Crystal & System & Theory & Remark & Adsorption energy relative to that on the clean surface (positive = destabilized) [eV] \\
\hline
CH2 adsorbed on the MeCp-precovered Rh(111) surface (1.9 MeCp/nm²) & surface cell area 1.57 nm² & RPBE//rev-vdW-DF2 & the same calculation in rev-vdW-DF2 missed its lab check on clean surfaces; the clean surface's cell may differ in width & 0.07 \\